ScNbP [Pnma], O interstitial (O_i) / LDA / O–host binding energy for a single guest atom 4.29 eV / relaxation volume Ω_rel of an interstitial oxygen atom 9.0 Å3 / change in total magnetic moment of the cell on adding one O atom 0.00 μB
PrPdIn [P-62m] / r²SCAN / modulus of rigidity 27 GPa / modulus of elasticity 72 GPa